Computed values

Q: What does r²SCAN give for S-decorated O vacancy near the interface of amorphous HfO2 on amorphous SiO2 (distance from interface 1 into the amorphous HfO2: 1.2 Å) (remark: one site in one model; the defect moves or rebonds away from this site; includes a wider rearrangement of the stack; the same calculation in HSE06 missed its lab check)?
A: The transition level above valence band of amorphous HfO2 (+4/0) is 1.27 eV.